Simulation summary

Q: What does r2SCAN+D3(BJ) give for a sheet of NbSe5 [Cmcm] (3 layers) (remark: doubtful)?
A: The work function is 4.4 eV.

Task: estimate the DFT (PBEsol) result for a neutral missing Sb atom (VSb) in Ti₄AuSbN₂ [P6̄m2, no. 187] (periodic cell with 32 atoms).
Answer: density of states within about 0.4 eV of the Fermi level 0.677 states/eV per atom

Q: What does HSE06 hybrid DFT give for Pd incorporated on the Zn sublattice (PdZn) in 2H-zinc monoselenide (1-in-18 replacement) (remark: doubtful: the run may have ended in a false, metastable or unconverged electronic or spin state)?
A: The computed widest gap near the Fermi level is 0.873 eV and the computed gap between filled and empty levels is 0.000 eV.
When undoped ZnSe (wurtzite, P63mc) is measured, the band gap is 2.8 eV (300 K, direct).

Task: estimate the HISS result for a neutral S vacancy in a sheet of Hf2SnS6 (36-atom cell) (remark: doubtful).
Answer: electron affinity 5.3 eV

Q: What does DFT (PBEsol) give for Y incorporated on the La sublattice (YLa) in LaScC [Pmmn, no. 59] (1-in-12 replacement)?
A: The substitution energy is -0.2 eV.

Q: What does DFT (PBEsol) give for a (112̄0)-oriented slab of MnFe₂Co (with a thickness of about 7 Å) (remark: doubtful)?
A: The magnetic moment is 1.1 μB/atom.

Q: What does HSE06+D3(BJ) give for In₃GaSe₃S [Pm, no. 6]?
A: The computed smallest direct gap is 1.398 eV and the hole mass (harmonic mean over directions) is 0.308 m_e.

Q: What does r2SCAN meta-GGA give for the (100) surface of BiMnO₃ (bismuth manganese trioxide) [Pnma, no. 62] (8.4 Å thin film)?
A: The largest spin moment on one atom is 3.489 μB.

Q: What does rev-vdW-DF2 give for Al incorporated on the Si sublattice (AlSi) (next to 10 Ni) in CoNi₇Si₂Ge₂ [Pm, no. 6] (1-in-4 replacement)?
A: The density of states within about 0.4 eV of the Fermi level is 0.483 states/eV per atom.

Task: estimate the r2SCAN+rVV10 result for Ru incorporated on the Hf sublattice (RuHf) in hafnon (hafnium(IV) silicate) (1-in-8 replacement).
Answer: substitution energy 11.0 eV

Q: What does mBEEF give for a neutral missing Zn atom (VZn) (site 1 of 2) in Mg₃Cd₃Zn₂S₈ [P4̄, no. 81] (vs. pure elements, 32 atoms/cell) (remark: doubtful: it includes the strain energy of another functional's geometry)?
A: The formation energy is 4.8 eV.

Q: What does v2-sregTM give for Nb incorporated on the Ti sublattice (NbTi) in TbTi₂Ga₄ [I4/mmm, no. 139] (1-in-8 replacement)?
A: The density of states within about 0.4 eV of the Fermi level is 1.020 states/eV per atom, the spin polarisation near the Fermi level is -28.25 %, the net spin moment of the cell is 24.26 μB and the largest spin moment on one atom is 5.872 μB.

Task: estimate the PET-MAD-S 1.6 (machine-learned potential) result for FrLi₂P [Pmmn, no. 59].
Answer: shear modulus (Hill average) 11.29 GPa, Young's modulus (Hill average) 29.11 GPa, highest zone-centre vibration of the computed cell 465.1 cm⁻¹, Poisson's ratio (Hill average) 0.289, longitudinal speed of sound in a polycrystal 2.966 km/s and transverse speed of sound in a polycrystal 1.615 km/s

Task: estimate the r2SCAN meta-GGA result for the (110) surface of LaAuCuGa2 [P4/nmm] (8.7 Å film) (remark: doubtful).
Answer: density of states within about 0.2 eV of the Fermi level 0.464 states/eV per atom

Q: What does DFT-LDA give for a neutral Na self-interstitial (Naᵢ) in CsNaTlBi [R3m, no. 160] (vs. pure elements, 32 atoms/cell) (remark: doubtful: it includes the strain energy of another functional's geometry)?
A: The formation energy is 0.1 eV.

Q: What does HSE06 hybrid DFT give for the (112̄0) surface of V₄AuSiC₂ [P6̄m2, no. 187] (4.4 Å thin film)?
A: The work function is 4.0 eV.

Q: What does DFT-LDA give for a (100)-oriented slab of Fe₃Ir (film thickness ca. 8 Å, {0001} surface in the underlying hexagonal setting, Ru substitution at the outermost Fe positions)?
A: The work function is 5.4 eV.

Task: estimate the DFT (PBEsol) result for a neutral Ta-on-Nb antisite in TaNb2Rh3 [P4/mmm] (24-atom cell).
Answer: density of states within about 0.4 eV of the Fermi level 0.790 states/eV per atom

Q: What does HSE06 hybrid DFT give for the (101) surface of Ba₅Sr₄Mg [P4/mmm, no. 123] (17.2 Å thin film)?
A: The density of states within about 0.2 eV of the Fermi level is 1.214 states/eV per atom.

Q: What does r2SCAN meta-GGA give for the (100) surface of Zr₂ZnN [Cmcm, no. 63] (4.9 Å thin film)?
A: The density of states within about 0.2 eV of the Fermi level is 0.904 states/eV per atom.

Task: estimate the SevenNet-0 (machine-learned potential) result for Y₂RuNi [P4/mmm, no. 123].
Answer: elastic constant C44 20.32 GPa, Poisson's ratio (Hill average) 0.392, longitudinal speed of sound in a polycrystal 4.439 km/s, transverse speed of sound in a polycrystal 1.874 km/s and elastic Debye temperature 233.2 K

Task: estimate the HSE06 hybrid DFT result for the (100) surface of K2NiF4-type calcium orthosilicate (5.3 Å thin film).
Answer: electron affinity 1.5 eV

Task: estimate the HSE06 hybrid DFT result for the (101) surface of Nb3IrPt2 [P4/mmm] (5.5 Å film).
Answer: density of states within about 0.2 eV of the Fermi level 0.704 states/eV per atom

Task: estimate the DFT-LDA result for S incorporated on the Se sublattice (SSe) in a sheet of HgTeSe₂ (1-in-24 replacement) (remark: doubtful: it includes the strain energy of another functional's geometry).
Answer: substitution energy -0.1 eV

Task: estimate the HSE06 hybrid DFT result for the (010) surface of Cd₃Zn₂Se₂Te₃ [Imm2, no. 44] (8.7 Å thin film).
Answer: electron affinity 3.7 eV

Q: What does rev-vdW-DF2 give for the (110) surface of Ta5Ru [P4/mmm] (9.1 Å film)?
A: The density of states within about 0.2 eV of the Fermi level is 1.106 states/eV per atom.

Q: What does r2SCAN meta-GGA give for a neutral Al-on-Ag antisite (5-fold site) in BaAg2Al2 [P4/nmm] (30-atom cell)?
A: The mean outward shift of the defect site's first shell of neighbours is -0.124 Å and the largest shift of a host atom is 0.370 Å.

Q: What does HISS give for the (001) surface of Ta₆Cr₅Mn [Immm, no. 71] (19.4 Å thin film) (remark: doubtful: it includes the strain energy of another functional's geometry)?
A: The surface energy is 3.3 J/m2.

Task: estimate the DFT (PBEsol) result for C incorporated on the P sublattice (CP) (3-fold site) in Mg₃Cu₂Zn₂P₄ [P3̄m1, no. 164] (1-in-12 replacement).
Answer: density of states within about 0.4 eV of the Fermi level 0.101 states/eV per atom

Q: What does DFT (PBEsol) give for a neutral missing Pt atom (VPt) in MoCo₄Pt [F4̄3m, no. 216] (vs. pure elements, 24 atoms/cell)?
A: The formation energy is 3.1 eV.

Q: What does r2SCAN+SOC give for the (112̄0) surface of Sr₂Au₂PAs [P6̄m2, no. 187] (11.0 Å thin film)?
A: The electron affinity is 3.6 eV.

Q: What does PBEsol+DMFT give for Sc₂MnPd₉ [P4/mmm, no. 123]?
A: The largest lasting moment of a d shell in the paramagnet is 4.087 μB and the largest instantaneous moment of a d shell is 4.160 μB.